First-principles data

Compound  Symmetry  Case  Theory  Result  experiment
ferroelectric lithium tantalate  -  -  PBE  lattice constant a 5.191 Å; lattice constant c 13.91 Å; density 7.238 g/cm³; mean distance to the nearest neighbour 1.956 Å; shortest distance between two atoms 1.930 Å  a = 5.154, c = 13.784 Å (rhombohedral R3c), density = 7.45 g/cm³ (3m, single crystal)
normal spinel zinc orthostannate  Fd-3m, no. 227  neutral zinc-on-tin antisite, 28-atom cell, from the pure elements  MACE-MPA-0+D3(BJ) (machine-learned potential)  formation energy 2.89 eV  -
ordered Hf0.5Zr0.5GeO4  I-4m2, no. 119  -  HSE06  calculated widest gap near the Fermi level 6.210 eV; calculated gap between filled and empty levels 6.210 eV  -
ordered Ga0.8Al0.2P0.4As0.6(100) surface  I-4m2, no. 119  7.9 Å film  HSE06  ionization energy 5.62 eV  -
TaNbN2  Amm2  (100) surface, 4.4 Å film  PBE  mean distance to the nearest neighbour 2.107 Å; distance between the film's outermost nuclei 2.816 Å; shortest distance between two atoms 2.046 Å  -
Al6Ni4HfBa  P6/mmm, no. 191  cobalt at the nickel position (site 1 of 2), 1 in 12  PBEsol  substitution energy 0.64 eV  -
antifluorite lithium sulfide  Fm-3m, no. 225  neutral vacancy on the sulfur sublattice, 48-atom cell, S-rich  PBEsol  formation energy 4.70 eV  -
RuRh  P-6m2  (11-20) surface, 4.0 Å film  PBEsol  surface energy 3.25 J/m²  -